Formula	Symmetry	Case	Theory	Remark	Result
Ca₂Bi₂Se₅	P3̄m1	evaluated at temperature T = 300 K	r²SCAN+rVV10	-	lattice thermal conductivity along the a axis within a single 100 nm grain 2.3 W/mK; lattice thermal conductivity κ_L of an individual 100 nm crystallite along the b axis 2.3 W/mK; intragrain lattice thermal conductivity along c for a grain size of 100 nm 0.44 W/mK
copper bismuth oxide (Bi₂CuO₄)	I4cm	-	r²SCAN and HSE06	-	11 component of the elastic stiffness tensor in Voigt notation 115 GPa; 12 component of the elastic stiffness tensor in Voigt notation 76.7 GPa; 13 component of the elastic stiffness tensor in Voigt notation -6.9 GPa; 33 component of the elastic stiffness tensor in Voigt notation 99.0 GPa; 44 component of the elastic stiffness tensor in Voigt notation 13.7 GPa; 66 component of the elastic stiffness tensor in Voigt notation 65.9 GPa
Ga5P3Se3	Pmm2	-	r2SCAN	-	Raman shift Δν̃ of the most intense peak 108 cm^-1; Raman peak area percent (strongest line) 26; scattering efficiency per unit path length and solid angle of the strongest Raman peak 1500 ×10⁻⁹ per cm per sr; Raman scattering efficiency dS/dΩ summed over all modes 5800 ×10⁻⁹ per cm per sr; average electronic dielectric constant 8.18
potassium scandium molybdate (KScMo₂O₈)	P3̄m1	-	r2SCAN	-	static k value 8.3
Mg₄CdSe₅	P3m1	-	r²SCAN+rVV10	-	vibrational Helmholtz energy A_vib at 50 K 32 meV/atom; vibrational Helmholtz energy A_vib at 100 K 27 meV/atom; vibrational Helmholtz energy A_vib at 200 K 7 meV/atom; vibrational Helmholtz energy A_vib at 298 K -24 meV/atom; vibrational Helmholtz energy A_vib at 600 K -162 meV/atom; vibrational Helmholtz energy A_vib at 1000 K -403 meV/atom
Cs₂ZrSe₃	Cmcm	holes in the valence band	r²SCAN+SOC	-	S at carrier concentration 1e+18 cm⁻³ and T = 300 K 569 μV/K; S at carrier concentration 1e+19 cm⁻³ and T = 300 K 373 μV/K; S at carrier concentration 1e+20 cm⁻³ and T = 300 K 188 μV/K; S at carrier concentration 1e+21 cm⁻³ and T = 300 K 47 μV/K
Be₂Ge₂As₃P	C2	holes in the valence band	HSE06+SOC	-	largest ratio of power factor to scattering time at 300 K with a thermopower of at least 100 μV/K in magnitude 6.8 ×10¹⁰ W/(m K² s); largest ratio of power factor to scattering time at 600 K with a thermopower of at least 100 μV/K in magnitude 28 ×10¹⁰ W/(m K² s)
As₅Te₇I	Cm	-	r²SCAN+SOC	The undoped crystal's own electrons and holes change the coefficient by 10 μV/K or more up to 10¹⁹ per cm³ at 600 K and up to 10²⁰ at 900 K, and the second set's often at heavier doping and lower temperature too. Those values, of which some even have their sign reversed, hang on the gap, and on giving electrons and holes the same relaxation time. r2SCAN usually makes a gap too narrow. HSE06 gives these bands a gap of 0.57 eV	thermopower of the undoped material at 300 K assuming DOS-proportional scattering -467 μV/K; thermopower of the undoped material at 600 K assuming DOS-proportional scattering -291 μV/K; thermopower of the undoped material at 900 K assuming DOS-proportional scattering -208 μV/K